[VASP (PBE) and PyCCE] NV⁻ (cap: Ge) in 3C-SiC (¹³C: 1.8%, ²⁹Si: 1.8%) at strain ε = (+1, +1, 0)%: nuclear-spin quantum memories per color center = 0.364, inhomogeneous spin coherence time = 2.81 µs, spin-echo coherence time = 1.81 ms